Calculated properties

- AgMgCrF6 (P-31c), at 600 K: r2SCAN+U lattice component of thermal conductivity (κ$_{l}$) 1.3 W m-1 K-1, lattice thermal conductivity κ$_{l}$ in the absence of isotopic disorder 1.3 W m-1 K-1, lattice thermal conductivity κ$_{L}$ for 100 nm grains 1.2 W m-1 K-1, lattice thermal diffusivity α$_{L}$ 0.44 mm²/s, isochoric volumetric heat capacity 2.92 MJ/(m³ K), anharmonic phonon linewidth as a percentage of phonon frequency (weighted by heat capacity) 6.8
- tetragonal Sn$_{2}$CdMgP$_{4}$ (I$\bar{4}$): HSE06 + spin-orbit coupling thermopower S (undoped, T = 900 K) -535 uV/K